Simulation summary

We ran vdW-DF2 on Ta2V3Ni (R-3m) and found that its D(E) averaged from about 0.2 eV below to about 0.2 eV above EF is 1.270 states/eV per atom.
We ran DFT-LDA on InTe (Fm-3m) (+1.2% biaxial strain in the (111) plane) and found that its D(E) averaged from about 0.2 eV below to about 0.2 eV above EF is 0.442 states/eV per atom, its avg. Fermi velocity vF is 10.46 10⁵ m/s, its strain energy is 1.435 meV atom⁻¹ and its half-trace of the in-plane stress tensor (compression negative) is 0.786 GPa.
We ran r2SCAN meta-GGA on TaAu5 (No. 12) (+1.5% biaxial strain in the (001) plane) and found that its D(E) averaged from about 0.2 eV below to about 0.2 eV above EF is 0.435 states/eV per atom, its strain energy is 4.006 meV atom⁻¹ and its half-trace of the in-plane stress tensor (compression negative) is 2.401 GPa.
We ran MS1 on MnFe2Pt3 (No. 123) (remark: not the ground state) and found that its D(E) averaged from about 0.2 eV below to about 0.2 eV above EF is 0.605 states/eV per atom, its spin polarisation in the vicinity of the Fermi level is -51.34 % and its largest atomic spin magnetic moment is 3.980 μB.